DFT results

Within DFT-PBE, a two-dimensional structure of VReS4 (+1.5% uniaxial strain along a shortest lattice vector) is found to have a lattice parameter a of 3.174 Å, a lattice parameter b of 5.415 Å, an average nearest-neighbour interatomic distance of 2.360 Å, a thickness between the outermost atoms of 3.047 Å, a shortest center-to-vertex distance in the S coordination polyhedron of 2.350 Å and a d_max from S to its first coordination shell of 2.390 Å. Within DFT-r2SCAN, NbTi2Si2Ge in P2/m is found to have a lattice parameter a of 2.950 Å, a lattice parameter b of 3.711 Å, a length of lattice vector c of 8.570 Å, a crystallographic density D_x of 5.646 g cm⁻³, an average nearest-neighbour interatomic distance of 2.576 Å and an angle between the a and c axes of the conventional cell of 95.78 degrees. Within DFT-PBE, ordered In0.5Al0.5N in Pmn21 is found to have a lattice parameter a of 3.323 Å, a lattice parameter b of 5.899 Å, a length of lattice vector c of 5.337 Å, a crystallographic density D_x of 5.391 g cm⁻³, an average nearest-neighbour interatomic distance of 1.962 Å and a shortest center-to-vertex distance in the In coordination polyhedron of 2.139 Å. Cs2NaAuCl6 in I4/mmm (+1.2% biaxial strain in the (110) plane) was studied in DFT-PBE, where its lattice parameter a equals 7.432 Å, its length of lattice vector c equals 12.06 Å, its crystallographic density D_x equals 3.483 g cm⁻³, its average nearest-neighbour interatomic distance equals 2.701 Å, its shortest center-to-vertex distance in the Cl coordination polyhedron equals 2.334 Å and its d_max from Cl to its first coordination shell equals 2.619 Å.